GaN(10-10) passivated by one OH on each outermost Ga and one H on each outermost N, with 6.1 HF per nm² adsorbed, 0.99 nm² cell | r2SCAN+rVV10 (remark: a rebuilt layer, which a real surface needn't reach; from a provisional projection) | average ICOHP of the intact N–Ga back bonds before surface modification (lifted surface N bonded to 1 added H): -5.51 eV | avg. intact N-Ga back-bond ICOHP (after modification, lifted surface N bonded to 1 added H): -5.21 eV